Mg-doped GaP (10^19.5 cm⁻³) grown at 1000 °C with an anion share of 0.55 by VASP (PBEsol with hybrid band edges) => decimal logarithm of the hole number density per cubic centimetre 18.72, acceptor level measured from the valence-band edge 0.0392 eV, chemical-potential supersaturation 0.313 eV
Na-doped SnSe (10^19 cm⁻³) grown at 600 °C with an anion share of 1 by HSE (33% exact exchange) defect energies in mass action => decimal logarithm of the hole number density per cubic centimetre 19.53, log₁₀ of the concentration of compensating charges in cm⁻³ 15.48, log₁₀ solid solubility (cm⁻³) 19.87, chemical-potential supersaturation -0.216 eV
Ta-doped WS2 (10^18 cm⁻³) grown at 700 °C with an anion share of 0.1 by VASP (PBEsol with hybrid band edges) => decimal logarithm of the hole number density per cubic centimetre 16.84, acceptor level measured from the valence-band edge 0.203 eV, log₁₀ solid solubility (cm⁻³) 20.47, chemical-potential supersaturation -0.908 eV
BP, doped with 10^20.37 cm⁻³ Be, grown at 1100 °C with anion share 1 by VASP (PBEsol) => decimal logarithm of the hole number density per cubic centimetre 20.37, acceptor level measured from the valence-band edge 0.0710 eV, chemical-potential supersaturation 0.777 eV
350 °C-grown CuI + 20% CuBr alloy (anion share 0.4, Li dopant at 10^16.5 atoms/cm³) by VASP (PBEsol with hybrid band edges) => decimal logarithm of the hole number density per cubic centimetre 18.20, log₁₀ of the concentration of compensating charges in cm⁻³ 18.69
Si, doped with 10^19.3 cm⁻³ Ga, grown at 950 °C with 10^−2.5 bar of hydrogen by VASP (PBEsol with hybrid band edges) => decimal logarithm of the hole number density per cubic centimetre 19.30, acceptor level measured from the valence-band edge 0.0431 eV, log₁₀ of the concentration of compensating charges in cm⁻³ 13.94, log₁₀ solid solubility (cm⁻³) 19.59, chemical-potential supersaturation -0.134 eV
GaSb with 40% AlSb, doped with 10^19.1 cm⁻³ Ge, grown at 520 °C with anion share 0.5 and 10^−3 bar of hydrogen, annealed at 350 °C by VASP (PBEsol) => decimal logarithm of the hole number density per cubic centimetre 19.10, log₁₀ solid solubility (cm⁻³) 20.17, chemical-potential supersaturation -0.303 eV
10^18.5 cm⁻³ B-doped silicon grown at a temperature of 1200 °C by HSE (25% exact exchange in Si, 33% in Ge) defect energies with mass action => decimal logarithm of the hole number density per cubic centimetre 18.50, chemical-potential supersaturation -0.448 eV
SiC (polytype 4H, dopant Al, dopant concentration 10^18.4/cm³, growth temp. 1600 °C, anion share 0.8) by our DFT code (r²SCAN) => decimal logarithm of the hole number density per cubic centimetre 17.75, acceptor level measured from the valence-band edge 0.160 eV, chemical-potential supersaturation -1.13 eV
WSe2 grown in a hydrogen ambient (10^0 bar, 1100 °C, anion share 0.5) with Nb at a doping level of 10^20.5 cm⁻³ and given a post-growth anneal at 800 °C by HSE06 defect energies in mass action => decimal logarithm of the hole number density per cubic centimetre 20.50, log₁₀ solid solubility (cm⁻³) 21.05, chemical-potential supersaturation -0.355 eV
As-doped ZnTe (10^16.75 cm⁻³) grown at 750 °C with an anion share of 0.1 by VASP (PBEsol with hybrid band edges) => decimal logarithm of the hole number density per cubic centimetre 16.72, acceptor level measured from the valence-band edge 0.0495 eV, log₁₀ of the concentration of compensating charges in cm⁻³ 13.82, chemical-potential supersaturation -0.966 eV
P-doped ZnTe (10^17.75 cm⁻³) grown at 1000 °C with an anion share of 0.2 by VASP (PBEsol with hybrid band edges) => decimal logarithm of the hole number density per cubic centimetre 17.66, acceptor level measured from the valence-band edge 0.0447 eV, chemical-potential supersaturation -0.831 eV
As-doped CdTe (10^17.8 cm⁻³) grown at 1000 °C with an anion share of 0.2 by VASP (PBEsol) => decimal logarithm of the hole number density per cubic centimetre 17.73, acceptor level measured from the valence-band edge 0.0498 eV, log₁₀ solid solubility (cm⁻³) 19.98, chemical-potential supersaturation -0.823 eV
Be-doped GaSb (10^20.7 cm⁻³) grown at 700 °C with an anion share of 1 by HSE (33% exact exchange) defect energies in mass action => decimal logarithm of the hole number density per cubic centimetre 20.45, log₁₀ solid solubility (cm⁻³) 20.14, chemical-potential supersaturation 0.260 eV
CuInSe2 with 10^16 cadmium dopant atoms per cubic centimetre, synthesized at 900 °C with the anion share set to 1 and the copper share to 1 by VASP (PBEsol with hybrid band edges) => decimal logarithm of the hole number density per cubic centimetre 17.76, log₁₀ of the concentration of compensating charges in cm⁻³ 20.78, chemical-potential supersaturation -1.39 eV
Nb-doped MoS2 (10^19 cm⁻³) grown at 700 °C with an anion share of 0.7 by VASP (PBEsol) => decimal logarithm of the hole number density per cubic centimetre 18.46, acceptor level measured from the valence-band edge 0.0980 eV, log₁₀ solid solubility (cm⁻³) 20.64, chemical-potential supersaturation -0.769 eV